First-principles data

| Compound | Symmetry | Functional | Crystal density [g/cc] | ΔE vs. competing phases [meV/atom] | Cohesive energy E$_{c}$ [eV atom⁻¹] | Total density of states (TDOS) at E$_{F}$ [per eV per atom] |
|---|---|---|---|---|---|---|
| VCr3Ru4Pt3Be3 | Pmm2 | r²SCAN | 11.73 | 125 | 5.21 | 0.54 |